Calculated properties

| Formula | Space group | System | Theory | Result |
|---|---|---|---|---|
| trigonal Fe8Hf2TaZr | P3m1, No. 156 | (10-11) face | r2SCAN meta-GGA | surface energy 2.65 J/m² |
| cubic GaSnV2 | F-43m, No. 216 | - | r2SCAN meta-GGA | formation energy 0.27 eV per atom |